First-principles data

hawleyite (CdS), silicon atom occupying a sulfur lattice site by DD-RSH-CAM -> nearest-neighbour Si–Cd distance, charge state -1 2.49 Å, off-center displacement of Si (charge state -1) 0.09 Å